compound, system, method, result
one Ca atom on free-standing monolayer h-BN with a single N vacancy, where it lands from below, r²SCAN+rVV10, Bader charge on the Ca atom 0.87 e; Hirshfeld moment on Ca 0.78 μB; net magnetic moment (spin) 1 μB; shortest Ca–B interatomic distance 2.57 Å; shortest Ca–N interatomic distance 2.62 Å
one Ca atom on free-standing monolayer 1H-MoS2 with one Mo vacancy, where it lands, r²SCAN+rVV10, Bader charge on the Ca atom 1.51 e; Hirshfeld moment on Ca 0.00 μB; net magnetic moment (spin) 0 μB; shortest Ca–S interatomic distance 2.56 Å
"single Ca adatom on suspended graphene with a 555-777 divacancy (3 pentagons, 3 heptagons)", at the relaxed adatom position, r²SCAN+rVV10, Bader charge on the Ca atom 1.48 e; Hirshfeld moment on Ca 0.00 μB; net magnetic moment (spin) 0 μB; shortest Ca–C interatomic distance 2.47 Å